{"formula": "ordered Ge0.3125Si0.6875", "sg": "Pm, #6", "case": "+1% biaxial strain in the (001) plane", "xc": "MACE-MPA-0 (machine-learned potential)", "volume [Å³/atom]": 21.6}
{"formula": "Sr3Co8C6", "sg": "Fmmm", "xc": "PBE", "volume [Å³/atom]": 11.2}